First-principles data

| compound | space group | case | method | remark | isotropic ²⁵Mg hyperfine coupling a [MHz] | axial ²⁵Mg hyperfine coupling b (A∥ = a + 2b) [MHz] |
|---|---|---|---|---|---|---|
| rock-salt MgO | - | Mg-site Cd, charge +1, spin 1/2, about D2h symmetry, nucleus: Mg with 6 O at 2.05 to 2.12 Å, 2.12 Å from the atom with the most spin, mean of 2 alike | DD-PBE0 on HSE06 geometries | the isotropic part lacks core polarization | 0.94 | -0.42 |
| beta-Ga₂O₃ | C2/m | Al–Mg complex (Al_Ga–Mg_Ga), charge +1, spin 1, on the Ga site with 6 O at a mean 2.00 Å and the Ga site with 6 O at a mean 2.00 Å, about C1 symmetry, nucleus: Mg with 6 O at 1.96 to 2.16 Å, part of the defect, 2.14 Å from the atom with the most spin | DD-PBE0 on HSE06 geometries | the isotropic part lacks core polarization | 1.91 | 0.14 |
| h-BN | P63/mmc | Mg on B's site next to Si on B's site, at the measured lattice, charge +1, spin 1/2, about C1 symmetry, nucleus: Mg with 4 N at 1.92 to 2.19 Å, part of the defect, 2.0 Å from the atom with the most spin | PBEsol on HSE06 geometries | the isotropic part lacks core polarization | 5.54 | -0.73 |
| HfZrO₄ | Pc | Mg–W complex (Mg_Hf–W_Hf), polar orthorhombic phase, Hf and Zr in alternate (001) planes, charge +1, spin 1/2, about C1 symmetry, nucleus: Mg with 6 O at 2.03 to 2.38 Å, part of the defect, 2.1 Å from the atom with the most spin | r²SCAN on HSE06 geometries | the isotropic part lacks core polarization | 2.82 | -0.20 |
| alpha-Al2O3 | R-3c | Mg on Al's site next to Zr on Al's site, charge +1, spin 1/2, about C1 symmetry, nucleus: Mg with 6 O at 1.89 to 2.37 Å, part of the defect, 2.37 Å from the atom with the most spin | HSE06 | the isotropic part lacks core polarization | 1.97 | -0.39 |
| zinc-blende GaAs | F4̄3m | Mg–H complex (Mg_Ga–Hᵢ), charge -1, spin 1/2, about Cs symmetry, nucleus: Mg with 1 H at 2.08 Å and 4 As at 2.53 to 2.58 Å, part of the defect, 2.08 Å from the atom with the most spin | DD-PBE0 on HSE06 geometries | this charge is never the stable one; not fully relaxed; the isotropic part lacks core polarization | -2.88 | -0.27 |
| w-AlN | - | Mg–vacancy complex (Mg_Al–V_N), charge +1, spin 1/2, about Cs symmetry, nucleus: Mg with 3 N at 1.99 to 2.01 Å, part of the defect, 3.33 Å from the atom with the most spin | r²SCAN on HSE06 geometries | the isotropic part lacks core polarization | -6.89 | -1.90 |
| 4H-SiC | - | Mg–C complex (Mg_Si–Cᵢ), 4H polytype, charge +1, spin 1/2, on the quasi-cubic site of Si, about Cs symmetry, nucleus: Mg with 5 C at 1.89 to 2.11 Å and 3 Si at 2.32 to 2.55 Å, part of the defect, 1.91 Å from the atom with the most spin | PBEsol on HSE06 geometries | the isotropic part lacks core polarization | -2.77 | -1.26 |